DFT results

r²SCAN predicts that monoclinic Na2HgSiS2Se2 (C2) has an average Na-site bond length (4 nearest neighbors) of 2.873 Å.